DFT results

formula	case	method	remark	ΔEB(Si 2p) referenced to the mean EB inside the Si without the defect [eV]
SiO₂/Si(111) interface	Si atom (bonded to 4 Si at 2.36 to 2.53 Å; 4.2 Å from the defect's centre; 7.1 Å into the Si from the interface) at interstitial H (charge -1; 8.5 Å into the Si from the interface) in a stack	r²SCAN ΔSCF on HSE06 geometries	atoms' shifts narrowly missed their lab check; one small model of the interface; the frozen core made Si's shifts 12% too large in test molecules	-0.76